monoclinic Mo1 N3 Nb1 Zr1 in #11 | MACE-MPA-0 (machine-learned potential) (remark: doubtful: it relaxed to a cell whose proportions differ from the given one's by over 8%) | formation energy per atom -1.0 eV atom⁻¹
cubic La1 Mo1 O6 Rb1 Sr1 in #216 | SCAN (remark: doubtful: it includes the strain energy of another functional's geometry) | formation energy per atom -2.8 eV atom⁻¹
hexagonal N6 Nb1 Ta5 in #189 | rSCAN (remark: doubtful: it includes the strain energy of another functional's geometry) | formation energy per atom -1.4 eV atom⁻¹
hexagonal Al5 Mo1 in #182 | rSCAN | formation energy per atom -0.3 eV atom⁻¹
tetragonal Ge2 Hf1 Si1 in #115 | PBEsol (remark: doubtful: it includes the strain energy of another functional's geometry) | formation energy per atom 0.4 eV atom⁻¹
tetragonal Al1 In1 Ni2 in #123 | PW91 (remark: doubtful: it includes the strain energy of another functional's geometry) | formation energy per atom -0.3 eV atom⁻¹
tetragonal Nb1 O6 Sn1 Sr2 in #123 | PBEsol | formation energy per atom -2.6 eV atom⁻¹
tetragonal Co3 Fe5 Pt2 in #123 | PET-OMat-S (machine-learned potential) | formation energy per atom -0.1 eV atom⁻¹
orthorhombic Cs1 Se1 Te1 Ti1 in #25 | LDA | formation energy per atom -0.7 eV atom⁻¹
Rb2BrI in P4/mmm | r2SCAN | formation energy per atom -2.0 eV atom⁻¹
In2ClBr in P4/mmm | WC | formation energy per atom -0.9 eV atom⁻¹
hexagonal Se3 Te1 Ti4 in #187 | r2SCAN (remark: doubtful: it includes the strain energy of another functional's geometry) | formation energy per atom -1.1 eV atom⁻¹